Simulation summary

FeNiB2(100) surface (Pmn2_1), 7.7 Å slab / PBEsol (remark: doubtful) / calculated band gap 0.00 eV
TiSnTe4(110) surface (Imma), 8.5 Å slab / AM05 / calculated band gap 0.00 eV
B20 cobalt monosilicide (P2_13) / r²SCAN0 / calculated band gap 0.00 eV
Sb2Te3 (Pnma), sheet, 1 layer / HSE06@PBE / calculated band gap 1.20 eV [experiment: bulk Sb2Te3 (phase not stated): band gap = 0.3 eV (thermal gap, slowly crystallized samples; zero gap also reported)]
W2TiSnS8 (C2/m) / r²SCAN+D3(BJ) / calculated band gap 0.00 eV
NaCl-type gadolinium antimonide(001) surface, 15.3 Å slab / PBE / calculated band gap 0.00 eV
Pd4S (tetrapalladium sulfide) (P-42_1c), (100) slab, 5.1 Å slab / PBE / calculated band gap 0.00 eV
Li2AgSb (Cmcm) / HSE06@PBE / calculated band gap 0.58 eV